r2SCAN+rVV10 run on CrB-type HfNi, partner: GaN(10-10) finished: r2SCAN+rVV10 work of adhesion to GaN(101̄0) = 2.78 J/m², adhesion-to-cohesion ratio for contact with GaN(101̄0) at the r²SCAN-rVV10 level = 0.67, interfacial energy with GaN(101̄0) (r2SCAN+rVV10) = 1.38 J/m²
r2SCAN+rVV10 run on Nb₃N₂ (space group R3̄c), partner: GaN(10-10) finished: r2SCAN+rVV10 work of adhesion to GaN(101̄0) = 3.55 J/m², adhesion-to-cohesion ratio for contact with GaN(101̄0) at the r²SCAN-rVV10 level = 0.66, interfacial energy with GaN(101̄0) (r2SCAN+rVV10) = 1.24 J/m²